compound & symmetry & system & method & remark & result \\
\hline
AlCo2Nb & P4/mmm & - & DFT-LDA & - & density of electronic states g(E) within roughly 0.2 eV on either side of the Fermi level 0.757 states/eV per atom; average v_F 3.730 10⁵ m/s \\
Co3PtSi4 & Amm2 & under biaxial strain of +1.5% in the (010) plane & DFT (PBE) & - & density of electronic states g(E) within roughly 0.2 eV on either side of the Fermi level 0.467 states/eV per atom; spin polarization around the Fermi energy -27.71 %; highest spin magnetic moment among all atomic sites 0.575 Bohr magnetons \\
B2 cobalt aluminide & - & - & r2SCAN meta-GGA & - & density of electronic states g(E) within roughly 0.2 eV on either side of the Fermi level 0.359 states/eV per atom; average v_F 3.278 10⁵ m/s; Drude plasma energy ħω_p averaged over directions 3.844 eV; bulk resistivity × MFP, directional mean 19.24 10⁻¹⁶ Ω m² \\
Ta2CuAgS6 & Cmmm & - & r2SCAN meta-GGA & doubtful: the average over energy may be far from the value at the Fermi level itself, and can even change the other way & density of electronic states g(E) within roughly 0.2 eV on either side of the Fermi level 0.165 states/eV per atom \\
MnP-type palladium monogermanide & - & - & DFT (PBEsol) & - & density of electronic states g(E) within roughly 0.2 eV on either side of the Fermi level 0.237 states/eV per atom \\
Au2SiP2 & Cmcm & - & DFT (PBEsol) & doubtful & density of electronic states g(E) within roughly 0.2 eV on either side of the Fermi level 0.305 states/eV per atom \\
SRO (SrRuO3) & Cmcm & - & vdW-DF-C09 & - & density of electronic states g(E) within roughly 0.2 eV on either side of the Fermi level 0.585 states/eV per atom; total energy with respect to the Imma structure 31.62 meV/atom \\
Mo3CrN4 & P-3m1 & +1.6% uniaxial strain along [1-100], other dimensions held & r2SCAN meta-GGA & - & density of electronic states g(E) within roughly 0.2 eV on either side of the Fermi level 0.577 states/eV per atom; E(ε) − E(0) 4.529 meV/atom; uniaxial stress σ (positive in tension) 9.168 GPa \\